Li2AgIn (F-43m), r2SCAN structure by r²SCAN + spin-orbit coupling + Boltzmann transport with a constant mean free path (remark: not checked against measurements) -> transverse Lorentz-force magnetoresistance Δρ/ρ (mean over three axes, B × MFP = 100 T nm) 0.40 %, transverse Lorentz-force magnetoresistance Δρ/ρ (mean over three axes, B × MFP = 1000 T nm) 17 %, three-axis-averaged longitudinal orbital magnetoresistance at Bλ = 100 T·nm 0.23 %, three-axis-averaged longitudinal orbital magnetoresistance at Bλ = 1000 T·nm 9.3 %
tetragonal LaRu$_{2}$As$_{2}$ (I4/mmm, no. 139), crystal structure from r2SCAN by r²SCAN + Boltzmann transport with a constant mean free path (remark: not checked against measurements) -> transverse Lorentz-force magnetoresistance Δρ/ρ (mean over three axes, B × MFP = 100 T nm) 0.46 %, transverse Lorentz-force magnetoresistance Δρ/ρ (mean over three axes, B × MFP = 1000 T nm) 18 %, three-axis-averaged longitudinal orbital magnetoresistance at Bλ = 100 T·nm 0.20 %, three-axis-averaged longitudinal orbital magnetoresistance at Bλ = 1000 T·nm 10 %
FeSi-type RhSn, crystal structure from r2SCAN by HSE06 + Boltzmann transport with a constant mean free path (remark: not checked against measurements) -> transverse Lorentz-force magnetoresistance Δρ/ρ (mean over three axes, B × MFP = 100 T nm) 2.6 %, transverse Lorentz-force magnetoresistance Δρ/ρ (mean over three axes, B × MFP = 1000 T nm) 120 %, three-axis-averaged longitudinal orbital magnetoresistance at Bλ = 100 T·nm 0.51 %, three-axis-averaged longitudinal orbital magnetoresistance at Bλ = 1000 T·nm 11 %
LuNi4B (P6/mmm), r2SCAN structure by r²SCAN + Boltzmann transport with a constant mean free path (remark: not checked against measurements) -> transverse Lorentz-force magnetoresistance Δρ/ρ (mean over three axes, B × MFP = 100 T nm) 3.0 %, transverse Lorentz-force magnetoresistance Δρ/ρ (mean over three axes, B × MFP = 1000 T nm) 58 %, three-axis-averaged longitudinal orbital magnetoresistance at Bλ = 100 T·nm 1.7 %, three-axis-averaged longitudinal orbital magnetoresistance at Bλ = 1000 T·nm 28 %
rhombohedral Hg (R$\bar{3}$m, no. 166), crystal structure from r2SCAN by HSE06 + Boltzmann transport with a constant mean free path (remark: not checked against measurements; the lattice has imaginary phonons at 295 K in one or more functionals) -> transverse Lorentz-force magnetoresistance Δρ/ρ (mean over three axes, B × MFP = 100 T nm) 0.39 %, transverse Lorentz-force magnetoresistance Δρ/ρ (mean over three axes, B × MFP = 1000 T nm) 19 %, three-axis-averaged longitudinal orbital magnetoresistance at Bλ = 100 T·nm 0.29 %, three-axis-averaged longitudinal orbital magnetoresistance at Bλ = 1000 T·nm 15 %
α-Ti, crystal structure from r2SCAN by PBEsol + Boltzmann transport with a constant mean free path (remark: not checked against measurements; the lattice has imaginary phonons at 295 K in one or more functionals) -> transverse Lorentz-force magnetoresistance Δρ/ρ (mean over three axes, B × MFP = 100 T nm) 0.37 %, transverse Lorentz-force magnetoresistance Δρ/ρ (mean over three axes, B × MFP = 1000 T nm) 19 %, three-axis-averaged longitudinal orbital magnetoresistance at Bλ = 100 T·nm 0.11 %, three-axis-averaged longitudinal orbital magnetoresistance at Bλ = 1000 T·nm 3.6 %
orthorhombic Hf$_{3}$P$_{2}$ (Pnma, no. 62), r2SCAN-optimized geometry with lattice parameters b < c < a by HSE06 + Boltzmann transport with a constant mean free path (remark: not checked against measurements) -> transverse Lorentz-force magnetoresistance Δρ/ρ (mean over three axes, B × MFP = 100 T nm) 2.8 %, transverse Lorentz-force magnetoresistance Δρ/ρ (mean over three axes, B × MFP = 1000 T nm) 55 %, three-axis-averaged longitudinal orbital magnetoresistance at Bλ = 100 T·nm 1.0 %, three-axis-averaged longitudinal orbital magnetoresistance at Bλ = 1000 T·nm 17 %
hexagonal ZrIrSn (P$\bar{6}$2c, no. 190), crystal structure from r2SCAN by r²SCAN + Boltzmann transport with a constant mean free path (remark: not checked against measurements) -> transverse Lorentz-force magnetoresistance Δρ/ρ (mean over three axes, B × MFP = 100 T nm) 1.3 %, transverse Lorentz-force magnetoresistance Δρ/ρ (mean over three axes, B × MFP = 1000 T nm) 54 %, three-axis-averaged longitudinal orbital magnetoresistance at Bλ = 100 T·nm 0.54 %, three-axis-averaged longitudinal orbital magnetoresistance at Bλ = 1000 T·nm 19 %
SrPd2Sb2 (P4/nmm), r2SCAN structure by LAK + Boltzmann transport with a constant mean free path (remark: not checked against measurements) -> transverse Lorentz-force magnetoresistance Δρ/ρ (mean over three axes, B × MFP = 100 T nm) 3.4 %, transverse Lorentz-force magnetoresistance Δρ/ρ (mean over three axes, B × MFP = 1000 T nm) 62 %, three-axis-averaged longitudinal orbital magnetoresistance at Bλ = 100 T·nm 1.5 %, three-axis-averaged longitudinal orbital magnetoresistance at Bλ = 1000 T·nm 17 %
Cu3Au-type TaIr$_{3}$, crystal structure from r2SCAN by HSE06 + Boltzmann transport with a constant mean free path (remark: not checked against measurements) -> transverse Lorentz-force magnetoresistance Δρ/ρ (mean over three axes, B × MFP = 100 T nm) 0.32 %, transverse Lorentz-force magnetoresistance Δρ/ρ (mean over three axes, B × MFP = 1000 T nm) 22 %, three-axis-averaged longitudinal orbital magnetoresistance at Bλ = 100 T·nm 0.054 %, three-axis-averaged longitudinal orbital magnetoresistance at Bλ = 1000 T·nm 0.84 %
tetragonal IrIn$_{3}$ (P4$_{2}$/mnm, no. 136), crystal structure from r2SCAN by PBEsol + Boltzmann transport with a constant mean free path (remark: not checked against measurements) -> transverse Lorentz-force magnetoresistance Δρ/ρ (mean over three axes, B × MFP = 100 T nm) 2.9 %, transverse Lorentz-force magnetoresistance Δρ/ρ (mean over three axes, B × MFP = 1000 T nm) 100 %, three-axis-averaged longitudinal orbital magnetoresistance at Bλ = 100 T·nm 2.0 %, three-axis-averaged longitudinal orbital magnetoresistance at Bλ = 1000 T·nm 42 %
cubic La$_{5}$Ru$_{3}$Al$_{2}$ (I2$_{1}$3, no. 199), crystal structure from r2SCAN by r²SCAN + spin-orbit coupling + Boltzmann transport with a constant mean free path (remark: not checked against measurements) -> transverse Lorentz-force magnetoresistance Δρ/ρ (mean over three axes, B × MFP = 100 T nm) 2.7 %, transverse Lorentz-force magnetoresistance Δρ/ρ (mean over three axes, B × MFP = 1000 T nm) 67 %, three-axis-averaged longitudinal orbital magnetoresistance at Bλ = 100 T·nm 1.5 %, three-axis-averaged longitudinal orbital magnetoresistance at Bλ = 1000 T·nm 25 %
tetragonal LaPd$_{2}$Sb$_{2}$ (P4/nmm, no. 129), crystal structure from r2SCAN by HSE06 + Boltzmann transport with a constant mean free path (remark: not checked against measurements) -> transverse Lorentz-force magnetoresistance Δρ/ρ (mean over three axes, B × MFP = 100 T nm) 4.3 %, transverse Lorentz-force magnetoresistance Δρ/ρ (mean over three axes, B × MFP = 1000 T nm) 90 %, three-axis-averaged longitudinal orbital magnetoresistance at Bλ = 100 T·nm 1.5 %, three-axis-averaged longitudinal orbital magnetoresistance at Bλ = 1000 T·nm 19 %
rhombohedral La$_{2}$Zn$_{17}$ (R$\bar{3}$m, no. 166), crystal structure from r2SCAN by r²SCAN + Boltzmann transport with a constant mean free path (remark: not checked against measurements) -> transverse Lorentz-force magnetoresistance Δρ/ρ (mean over three axes, B × MFP = 100 T nm) 4.1 %, transverse Lorentz-force magnetoresistance Δρ/ρ (mean over three axes, B × MFP = 1000 T nm) 100 %, three-axis-averaged longitudinal orbital magnetoresistance at Bλ = 100 T·nm 2.1 %, three-axis-averaged longitudinal orbital magnetoresistance at Bλ = 1000 T·nm 28 %
Zr3Hg (Pm-3n), r2SCAN structure by HSE06 + Boltzmann transport with a constant mean free path (remark: not checked against measurements) -> transverse Lorentz-force magnetoresistance Δρ/ρ (mean over three axes, B × MFP = 100 T nm) 2.2 %, transverse Lorentz-force magnetoresistance Δρ/ρ (mean over three axes, B × MFP = 1000 T nm) 40 %, three-axis-averaged longitudinal orbital magnetoresistance at Bλ = 100 T·nm 1.5 %, three-axis-averaged longitudinal orbital magnetoresistance at Bλ = 1000 T·nm 20 %
V3PN (Cmcm), r2SCAN structure, axes a < c < b by LAK + Boltzmann transport with a constant mean free path (remark: not checked against measurements) -> transverse Lorentz-force magnetoresistance Δρ/ρ (mean over three axes, B × MFP = 100 T nm) 1.6 %, transverse Lorentz-force magnetoresistance Δρ/ρ (mean over three axes, B × MFP = 1000 T nm) 42 %, three-axis-averaged longitudinal orbital magnetoresistance at Bλ = 100 T·nm 0.50 %, three-axis-averaged longitudinal orbital magnetoresistance at Bλ = 1000 T·nm 12 %
monoclinic MoTe$_{2}$ (P2$_{1}$/m, no. 11), r2SCAN-relaxed structure, b < a < c by HSE06 + Boltzmann transport with a constant mean free path (remark: not checked against measurements; without dispersion, so weakly bound layers or chains may lie too far apart; its Fermi surface is small, so slight doping could change this greatly) -> transverse Lorentz-force magnetoresistance Δρ/ρ (mean over three axes, B × MFP = 100 T nm) 5.8 %, transverse Lorentz-force magnetoresistance Δρ/ρ (mean over three axes, B × MFP = 1000 T nm) 160 %, three-axis-averaged longitudinal orbital magnetoresistance at Bλ = 100 T·nm 0.88 %, three-axis-averaged longitudinal orbital magnetoresistance at Bλ = 1000 T·nm 8.6 %
cubic Laves phase YRh$_{2}$, crystal structure from r2SCAN by r²SCAN + spin-orbit coupling + Boltzmann transport with a constant mean free path (remark: not checked against measurements) -> transverse Lorentz-force magnetoresistance Δρ/ρ (mean over three axes, B × MFP = 100 T nm) 2.1 %, transverse Lorentz-force magnetoresistance Δρ/ρ (mean over three axes, B × MFP = 1000 T nm) 60 %, three-axis-averaged longitudinal orbital magnetoresistance at Bλ = 100 T·nm 0.66 %, three-axis-averaged longitudinal orbital magnetoresistance at Bλ = 1000 T·nm 13 %
orthorhombic ZrGe$_{2}$ (Cmcm, no. 63), r2SCAN-optimized geometry with lattice parameters c < a < b by r²SCAN + spin-orbit coupling + Boltzmann transport with a constant mean free path (remark: not checked against measurements) -> transverse Lorentz-force magnetoresistance Δρ/ρ (mean over three axes, B × MFP = 100 T nm) 3.0 %, transverse Lorentz-force magnetoresistance Δρ/ρ (mean over three axes, B × MFP = 1000 T nm) 73 %, three-axis-averaged longitudinal orbital magnetoresistance at Bλ = 100 T·nm 1.6 %, three-axis-averaged longitudinal orbital magnetoresistance at Bλ = 1000 T·nm 37 %
orthorhombic LuIrSi (Pnma, no. 62), r2SCAN-relaxed structure, b < a < c by r²SCAN + Boltzmann transport with a constant mean free path (remark: not checked against measurements) -> transverse Lorentz-force magnetoresistance Δρ/ρ (mean over three axes, B × MFP = 100 T nm) 0.54 %, transverse Lorentz-force magnetoresistance Δρ/ρ (mean over three axes, B × MFP = 1000 T nm) 27 %, three-axis-averaged longitudinal orbital magnetoresistance at Bλ = 100 T·nm 0.27 %, three-axis-averaged longitudinal orbital magnetoresistance at Bλ = 1000 T·nm 9.6 %
tetragonal Hf$_{2}$GaSb$_{3}$ (P$\bar{4}$m2, no. 115), crystal structure from r2SCAN by LAK + Boltzmann transport with a constant mean free path (remark: not checked against measurements) -> transverse Lorentz-force magnetoresistance Δρ/ρ (mean over three axes, B × MFP = 100 T nm) 1.0 %, transverse Lorentz-force magnetoresistance Δρ/ρ (mean over three axes, B × MFP = 1000 T nm) 47 %, three-axis-averaged longitudinal orbital magnetoresistance at Bλ = 100 T·nm 0.33 %, three-axis-averaged longitudinal orbital magnetoresistance at Bλ = 1000 T·nm 13 %
BaPdAs (P-6m2), r2SCAN structure by PBEsol + Boltzmann transport with a constant mean free path (remark: not checked against measurements; without dispersion, so weakly bound layers or chains may lie too far apart) -> transverse Lorentz-force magnetoresistance Δρ/ρ (mean over three axes, B × MFP = 100 T nm) 0.19 %, transverse Lorentz-force magnetoresistance Δρ/ρ (mean over three axes, B × MFP = 1000 T nm) 12 %, three-axis-averaged longitudinal orbital magnetoresistance at Bλ = 100 T·nm 0.091 %, three-axis-averaged longitudinal orbital magnetoresistance at Bλ = 1000 T·nm 2.9 %
pyrite-type RhSe$_{2}$ (Pa$\bar{3}$, no. 205), crystal structure from r2SCAN by LAK + Boltzmann transport with a constant mean free path (remark: not checked against measurements) -> transverse Lorentz-force magnetoresistance Δρ/ρ (mean over three axes, B × MFP = 100 T nm) 1.9 %, transverse Lorentz-force magnetoresistance Δρ/ρ (mean over three axes, B × MFP = 1000 T nm) 35 %, three-axis-averaged longitudinal orbital magnetoresistance at Bλ = 100 T·nm 0.95 %, three-axis-averaged longitudinal orbital magnetoresistance at Bλ = 1000 T·nm 19 %
alpha-WB (I41/amd), r2SCAN structure by r²SCAN + Boltzmann transport with a constant mean free path (remark: not checked against measurements) -> transverse Lorentz-force magnetoresistance Δρ/ρ (mean over three axes, B × MFP = 100 T nm) 1.2 %, transverse Lorentz-force magnetoresistance Δρ/ρ (mean over three axes, B × MFP = 1000 T nm) 36 %, three-axis-averaged longitudinal orbital magnetoresistance at Bλ = 100 T·nm 0.62 %, three-axis-averaged longitudinal orbital magnetoresistance at Bλ = 1000 T·nm 19 %